Calculated properties

## cubic TiFeCoSn in No. 216
MACE-MPA-0 (machine-learned potential) results
longitudinal sound speed in the polycrystalline material: 5.514 km/s
transverse sound velocity v<sub>t</sub> of the polycrystalline aggregate: 2.863 km/s
Θ<sub>D</sub> (elastic): 397.5 K

## CrMo2Co5 in Cmmm
r2SCAN results
remark: doubtful
longitudinal sound speed in the polycrystalline material: 5.775 km/s
transverse sound velocity v<sub>t</sub> of the polycrystalline aggregate: 3.412 km/s
Θ<sub>D</sub> (elastic): 492.4 K

## rhombohedral Co<sub>3</sub>Ni in No. 166
PBEsol results
longitudinal sound speed in the polycrystalline material: 6.549 km/s
transverse sound velocity v<sub>t</sub> of the polycrystalline aggregate: 3.597 km/s
Θ<sub>D</sub> (elastic): 547.0 K

## TiAuTl in F-43m
HISS results
longitudinal sound speed in the polycrystalline material: 3.807 km/s
transverse sound velocity v<sub>t</sub> of the polycrystalline aggregate: 1.783 km/s
Θ<sub>D</sub> (elastic): 216.7 K

## In3Al2GaP6 in Cm
PBEsol results
longitudinal sound speed in the polycrystalline material: 5.659 km/s
transverse sound velocity v<sub>t</sub> of the polycrystalline aggregate: 3.121 km/s
Θ<sub>D</sub> (elastic): 365.6 K

## Ba2ZnIn in I4/mmm
MACE-MPA-0 (machine-learned potential) results
longitudinal sound speed in the polycrystalline material: 3.073 km/s
transverse sound velocity v<sub>t</sub> of the polycrystalline aggregate: 1.813 km/s
Θ<sub>D</sub> (elastic): 179.7 K

## rhombohedral Zn<sub>4</sub>Si<sub>3</sub>GeO<sub>12</sub> in No. 146
PBEsol results
longitudinal sound speed in the polycrystalline material: 8.457 km/s
transverse sound velocity v<sub>t</sub> of the polycrystalline aggregate: 4.790 km/s
Θ<sub>D</sub> (elastic): 771.3 K

## cubic caesium silver iron chloride
MACE-MPA-0 (machine-learned potential) results
remark: not the ground state
longitudinal sound speed in the polycrystalline material: 3.069 km/s
transverse sound velocity v<sub>t</sub> of the polycrystalline aggregate: 1.555 km/s
Θ<sub>D</sub> (elastic): 171.8 K

## orthorhombic RhCo<sub>5</sub>Ni<sub>2</sub> in No. 59
PBEsol results
longitudinal sound speed in the polycrystalline material: 6.326 km/s
transverse sound velocity v<sub>t</sub> of the polycrystalline aggregate: 3.395 km/s
Θ<sub>D</sub> (elastic): 509.3 K

## monoclinic Ga<sub>4</sub>AlIn<sub>5</sub>P<sub>4</sub>Sb<sub>6</sub> in No. 8
PET-OMat-S (machine-learned potential) results
longitudinal sound speed in the polycrystalline material: 4.130 km/s
transverse sound velocity v<sub>t</sub> of the polycrystalline aggregate: 2.346 km/s
Θ<sub>D</sub> (elastic): 252.3 K

## SnSi5N8 in F-43m
PET-OMAD-S+D3(BJ) (machine-learned potential) results
longitudinal sound speed in the polycrystalline material: 10.34 km/s
transverse sound velocity v<sub>t</sub> of the polycrystalline aggregate: 6.151 km/s
Θ<sub>D</sub> (elastic): 976.8 K

## PbBiSbO6 in P312
PBEsol results
longitudinal sound speed in the polycrystalline material: 4.363 km/s
transverse sound velocity v<sub>t</sub> of the polycrystalline aggregate: 2.276 km/s
Θ<sub>D</sub> (elastic): 305.2 K

## triclinic Cu<sub>3</sub>TaNbO<sub>8</sub> in No. 1
PBEsol results
remark: not the ground state
longitudinal sound speed in the polycrystalline material: 5.216 km/s
transverse sound velocity v<sub>t</sub> of the polycrystalline aggregate: 2.733 km/s
Θ<sub>D</sub> (elastic): 403.7 K

## monoclinic Si<sub>2</sub>Ge<sub>3</sub>C<sub>3</sub> in No. 8
PBEsol results
longitudinal sound speed in the polycrystalline material: 7.999 km/s
transverse sound velocity v<sub>t</sub> of the polycrystalline aggregate: 4.876 km/s
Θ<sub>D</sub> (elastic): 670.9 K

## NbVAu in Cmmm
PBEsol results
longitudinal sound speed in the polycrystalline material: 4.846 km/s
transverse sound velocity v<sub>t</sub> of the polycrystalline aggregate: 2.295 km/s
Θ<sub>D</sub> (elastic): 306.7 K

## Ca3InO in Pm-3m
SevenNet-0 (machine-learned potential) results
longitudinal sound speed in the polycrystalline material: 5.039 km/s
transverse sound velocity v<sub>t</sub> of the polycrystalline aggregate: 2.890 km/s
Θ<sub>D</sub> (elastic): 335.7 K